formula; functional; calculated VBM–CBM gap [eV]; measured
fluorite CaF₂; GW (G0W0 from PBE); 10.67; band gap 12.0 eV (approximate value)